{"compound": "underdense amorphous InGaZnO4 of density 5.24 g/cm³", "system": "Ga atom (neighbours O at 1.83, 1.84 and 1.89 Å; nearest metal Zn at 2.99 Å; 1.81 Å from the defect) with the most spin in its sphere at an O vacancy (charge +1; the missing O was bonded to 1 In, 2 Ga and 1 Zn; nearest metals Ga at 1.8 Å, Ga at 1.9 Å, In at 2.7 Å, Zn at 2.9 Å and Zn at 3.7 Å)", "method": "HSE06 on r2SCAN geometries", "remark": "not checked against measurements; a learned potential made the glass; this method's Ga and In couplings were 30 to 70% too small in two measured radicals; the isotropic part lacks core polarization; this form is never the stable one in HSE06", "isotropic ⁶⁹Ga hyperfine coupling [MHz]": 1826, "principal ⁶⁹Ga hyperfine value (smallest in size) [MHz]": 1756, "principal ⁶⁹Ga hyperfine value (middle in size) [MHz]": 1757, "principal ⁶⁹Ga hyperfine value (largest in size) [MHz]": 1964}
{"compound": "amorphous In-Ga oxide (In:Ga = 1:5)", "system": "Ga atom (neighbours O at 1.82, 1.84, 1.86 and 1.91 Å; nearest metal Ga at 3.05 Å; 3.73 Å from the defect) at an O vacancy (charge +1; the missing O was bonded to 1 In and 2 Ga; nearest metals Ga at 1.6 Å, Ga at 1.7 Å, In at 2.6 Å, Ga at 3.3 Å and In at 3.7 Å)", "method": "HSE06 on r2SCAN geometries", "remark": "not checked against measurements; a learned potential made the glass; this method's Ga and In couplings were 30 to 70% too small in two measured radicals; the isotropic part lacks core polarization; this form is never the stable one in HSE06", "isotropic ⁶⁹Ga hyperfine coupling [MHz]": 64.0, "principal ⁶⁹Ga hyperfine value (smallest in size) [MHz]": 60.2, "principal ⁶⁹Ga hyperfine value (middle in size) [MHz]": 60.7, "principal ⁶⁹Ga hyperfine value (largest in size) [MHz]": 71.1}
{"compound": "amorphous Ga2O3", "system": "Ga atom (neighbours O at 1.80, 1.84 and 1.90 Å; nearest metal Ga at 2.61 Å; 3.78 Å from the defect) at an O vacancy holding one H (charge 0; as H on metal; the missing O was bonded to 3 Ga; nearest metals Ga at 1.7 Å, Ga at 1.8 Å, Ga at 2.4 Å, Ga at 3.0 Å and Ga at 3.2 Å)", "method": "r2SCAN meta-GGA", "remark": "not checked against measurements; a learned potential made the glass; this method's Ga and In couplings were 30 to 70% too small in two measured radicals; the isotropic part lacks core polarization; this form is never the stable one in HSE06", "isotropic ⁶⁹Ga hyperfine coupling [MHz]": 1170, "principal ⁶⁹Ga hyperfine value (smallest in size) [MHz]": 1107, "principal ⁶⁹Ga hyperfine value (middle in size) [MHz]": 1114, "principal ⁶⁹Ga hyperfine value (largest in size) [MHz]": 1290}
{"compound": "amorphous gallium zinc oxide with an atomic Ga:Zn ratio of 5:1", "system": "Ga atom (neighbours O at 1.82, 1.84, 1.85 and 1.88 Å; nearest metal Zn at 2.91 Å; 4.97 Å from the defect) at an O vacancy holding two H (charge +1; as one H on metal and a hydroxyl; the missing O was bonded to 3 Ga; nearest metals Ga at 1.8 Å, Ga at 1.9 Å, Ga at 2.3 Å, Zn at 2.8 Å and Ga at 3.0 Å)", "method": "LAK on r2SCAN geometries", "remark": "not checked against measurements; a learned potential made the glass; the isotropic part lacks core polarization; this form is never the stable one in HSE06", "isotropic ⁶⁹Ga hyperfine coupling [MHz]": 94.0, "principal ⁶⁹Ga hyperfine value (smallest in size) [MHz]": 91.0, "principal ⁶⁹Ga hyperfine value (middle in size) [MHz]": 91.0, "principal ⁶⁹Ga hyperfine value (largest in size) [MHz]": 99.0}
{"compound": "amorphous Ga-Zn oxide (Ga:Zn = 1:1)", "system": "Ga atom (neighbours O at 1.83, 1.86 and 1.92 Å; nearest metal Zn at 2.84 Å; 1.91 Å from the defect) with the most spin in its sphere at an O vacancy holding one H (charge 0; as H on metal; the missing O was bonded to 2 Ga and 1 Zn; nearest metals Zn at 1.8 Å, Ga at 1.9 Å, Ga at 2.1 Å, Zn at 3.4 Å and Ga at 3.5 Å)", "method": "r2SCAN meta-GGA", "remark": "not checked against measurements; a learned potential made the glass; this method's Ga and In couplings were 30 to 70% too small in two measured radicals; the isotropic part lacks core polarization; this form is never the stable one in HSE06", "isotropic ⁶⁹Ga hyperfine coupling [MHz]": 2590, "principal ⁶⁹Ga hyperfine value (smallest in size) [MHz]": 2511, "principal ⁶⁹Ga hyperfine value (middle in size) [MHz]": 2512, "principal ⁶⁹Ga hyperfine value (largest in size) [MHz]": 2747}
{"compound": "amorphous gallium zinc oxide with an atomic Ga:Zn ratio of 2:1", "system": "Ga atom (neighbours O at 1.85, 1.90, 1.94, 1.97 and 2.08 Å; nearest metal Ga at 2.91 Å; 5.39 Å from the defect) at an O vacancy (charge +1; the missing O was bonded to 2 Ga and 2 Zn; nearest metals Ga at 2.2 Å, Ga at 2.3 Å, Zn at 2.4 Å, Zn at 2.6 Å and Ga at 3.5 Å)", "method": "LAK on r2SCAN geometries", "remark": "not checked against measurements; a learned potential made the glass; the isotropic part lacks core polarization; this form is never the stable one in HSE06", "isotropic ⁶⁹Ga hyperfine coupling [MHz]": 42.1, "principal ⁶⁹Ga hyperfine value (smallest in size) [MHz]": 40.5, "principal ⁶⁹Ga hyperfine value (middle in size) [MHz]": 40.8, "principal ⁶⁹Ga hyperfine value (largest in size) [MHz]": 44.9}
{"compound": "amorphous phase of In-Ga-Zn-O with 1:3:6 cation stoichiometry", "system": "Ga atom (neighbours O at 1.85, 1.86 and 1.86 Å; nearest metal Zn at 2.72 Å; 1.78 Å from the defect) with the most spin in its sphere at an O vacancy (charge +1; the missing O was bonded to 1 Ga and 2 Zn; nearest metals Zn at 1.6 Å, Ga at 1.8 Å, Zn at 2.4 Å, Zn at 2.6 Å and Ga at 2.8 Å)", "method": "HSE06 on r2SCAN geometries", "remark": "not checked against measurements; a learned potential made the glass; this method's Ga and In couplings were 30 to 70% too small in two measured radicals; the isotropic part lacks core polarization; this form is never the stable one in HSE06", "isotropic ⁶⁹Ga hyperfine coupling [MHz]": 1759, "principal ⁶⁹Ga hyperfine value (smallest in size) [MHz]": 1683, "principal ⁶⁹Ga hyperfine value (middle in size) [MHz]": 1684, "principal ⁶⁹Ga hyperfine value (largest in size) [MHz]": 1909}
{"compound": "amorphous gallium zinc oxide with an atomic Ga:Zn ratio of 1:5", "system": "Ga atom (neighbours O at 1.80, 1.83, 1.84 and 1.89 Å; nearest metal Zn at 2.69 Å; 7.51 Å from the defect) at an O vacancy holding one H (charge 0; as H on metal; the missing O was bonded to 1 Ga and 3 Zn; nearest metals Ga at 1.7 Å, Zn at 2.2 Å, Zn at 2.3 Å, Zn at 2.7 Å and Zn at 3.3 Å)", "method": "LAK on r2SCAN geometries", "remark": "not checked against measurements; a learned potential made the glass; it may ionize in a larger cell; the isotropic part lacks core polarization; this form is never the stable one in HSE06", "isotropic ⁶⁹Ga hyperfine coupling [MHz]": 48.1, "principal ⁶⁹Ga hyperfine value (smallest in size) [MHz]": 46.0, "principal ⁶⁹Ga hyperfine value (middle in size) [MHz]": 46.1, "principal ⁶⁹Ga hyperfine value (largest in size) [MHz]": 52.3}
{"compound": "amorphous In-Ga-Zn oxide (In:Ga:Zn = 1:2:1)", "system": "Ga atom (neighbours O at 1.81, 1.83 and 1.87 Å; nearest metal Ga at 3.12 Å; 1.88 Å from the defect) with the most spin in its sphere at an O vacancy (charge +1; the missing O was bonded to 2 Ga and 1 Zn; nearest metals Ga at 1.9 Å, Zn at 1.9 Å, Ga at 1.9 Å, Ga at 3.1 Å and Ga at 3.3 Å)", "method": "HSE06 on r2SCAN geometries", "remark": "not checked against measurements; a learned potential made the glass; the structure isn't a minimum in HSE06; this method's Ga and In couplings were 30 to 70% too small in two measured radicals; the isotropic part lacks core polarization; this form is never the stable one in HSE06", "isotropic ⁶⁹Ga hyperfine coupling [MHz]": 850, "principal ⁶⁹Ga hyperfine value (smallest in size) [MHz]": 803, "principal ⁶⁹Ga hyperfine value (middle in size) [MHz]": 803, "principal ⁶⁹Ga hyperfine value (largest in size) [MHz]": 944}